DFT results

- MgIn2Te4 [I-4], (102) surface, atoms: as cut: band alignment in G0W0 (on r²SCAN's bands) G₀W₀ ionisation potential (IP) 6.06 eV, depth of the G0W0 quasiparticle conduction band edge below the vacuum level 3.71 eV
- Li2BeSiO4 [C2221]: r²SCAN+rVV10 m*_DOS,e 0.57 m_e, hole density-of-states effective mass 2.54 m_e, minimum CB to CB+1 separation ΔE_min around the CBM 2.69 eV, electron effective mass in the lightest direction 0.57 m_e, largest principal value of the conduction-band effective mass tensor 0.59 m_e, magnitude of the exchange splitting of the conduction band edge 0.00 eV
- monoclinic Tb-Ir-Pb compound Tb2Ir2Pb [C2/c], (101) face: r²SCAN specific surface energy 1.08 J m⁻²
- orthorhombic vanadium chromium silicide VCr2Si6 [C222], (001) face: r²SCAN work function φ 4.36 eV
- trigonal BaGeTeO6 [P312]: HSE theoretical direct band gap 5.19 eV, theoretical Eg^SOC 5.02 eV
- cubic Li-Ir-Al compound Li2IrAl [F-43m], (331) face: GGA-PBEsol specific surface energy 1.33 J m⁻²
- triclinic Pb2HgO6S [P-1]: G0W0 with spin-orbit coupling theoretical band-gap energy 4.54 eV
- tetragonal MgLa2O2Se2 [P-4m2]: r²SCAN high-frequency dielectric constant 5.19, lowest zone-centre optical mode frequency 70 cm^-1, ω_max(Γ) with LO–TO splitting 544 cm^-1
- rhombohedral Hf2CN [R-3m]: r²SCAN V/N 12.1 Å³ per atom
- rhombohedral Np-Ni-Ir compound Np2NiIr3 [R-3m]: r²SCAN spin polarization of the current (negative for minority spin) -5 %, lowest plasma frequency ωp along any direction 3.60 eV, maximum plasma frequency over all directions 3.66 eV, ρλ figure of merit 11.6 10⁻¹⁶ Ω m², ρλ figure of merit along the optimum axis 11.4 10⁻¹⁶ Ω m², ρλ along the worst axis 11.7 10⁻¹⁶ Ω m²
- cubic Ca-Gd-Al compound CaGdAl4 [F-43m], (311) face: r²SCAN specific surface energy 1.14 J m⁻²
- MnFeCoNi [F-43m], (111) surface: r²SCAN specific surface energy 2.53 J m⁻²
- rhombohedral ordered Rb0.5K0.5Cl [R-3m], (10-14) face: r²SCAN IP 6.41 eV
- monoclinic calcium tin bromide CaSnBr4 [C2/m]: rev-vdW-DF2 formation enthalpy -1.44 eV/atom
- monoclinic scandium titanium oxide Sc2Ti2O7 [C2/m]: HSE magnetic moment per atom 0.00 Bohr magnetons per atom
- realgar (As4S4): r²SCAN's harmonic phonons zero-point renormalization of the band gap at fixed lattice parameters (r2SCAN phonons) -103 meV, band gap renormalization at 300 K (fixed lattice, r2SCAN phonons) -254 meV